At the DFT (r2SCAN) level, GaAlIn8As10 in Cm shows a formation energy of -0.41 eV per atom.
According to DFT (r2SCAN), RuTa5 in C2/m (-1.5% (001) biaxial strain) has a volume of 16.9 Å³ per atom.